compound & system & method & product bond length r(Ga–O) for the newly formed bond [Å] \\
\hline
hydroxylated monoclinic HfO2(-111), with 2.3 terminal OH and 2.3 bridging OH per nm² & reaction O-GaMe2* + H2O → O-GaMe(OH)* + CH4 (co-reactant's ligand exchange; following O-H* + GaMe3 → O-GaMe2* + CH4; the grafted Ga is bonded to one O and one OH of the surface), 1.31 nm² cell & r2SCAN+rVV10 & 1.92 \\